DFT results

LaLi₂PuSe₄ (P2/m); r²SCAN+rVV10; La 5d orbital occupancy per atom 1.8; La 4f orbital occupancy per atom 0.2; normalized first moment of the occupied La 4f projected density of states about the VBM -1.72 eV; Pu 6d orbital occupancy per atom 2.1; Pu 5f orbital occupancy per atom 5.3; normalized first moment of the occupied Pu 5f projected density of states about the VBM -0.62 eV
Sc8PdAg2 (C2/m); r2SCAN; compression modulus 74 GPa
C₁₆H₁₇ClO₆ (C2); r²SCAN+rVV10 shifted to the HSE06 gap; c-axis refractive index at 589 nm 1.65; b-axis refractive index at 589 nm 1.71; n(589 nm) for E ⊥ bc 1.81
RhTa₂Ti₂ (I4/mmm); r2SCAN; average Bader charge of Ti 1.16 e; average Bader charge of Ta -0.39 e; average Bader charge of Rh -1.55 e
Gd₃Fe₄CmO₁₂ (Pm); r²SCAN+U; Cm magnetic moment -6.36 Bohr magnetons
LuNiF6 (C2/m); r²SCAN+U; splitting between the top valence band and the next same-spin band 0.77 eV; energy separation between the spin-up and spin-down valence-band maxima 0.81 eV
C₁₆H₃₉NaO₆Si₃ (R3); r²SCAN+rVV10; second-order elastic constant C15 0.0 GPa
CdCl₃Cs₂F (Immm); r²SCAN+rVV10; ΔEf -2.20 eV per atom